Simulation summary

TaCoIr2 [I-4m2] by HSE06 -> calculated E_g 0.0 eV